Al4PtSr [Cmcm, #63]
functional: r2SCAN meta-GGA
electronic DOS at the Fermi energy: 0.28 per eV per atom

Au13Ga2 [P-1, #2]
functional: r2SCAN meta-GGA
formation enthalpy: 0.0 eV atom⁻¹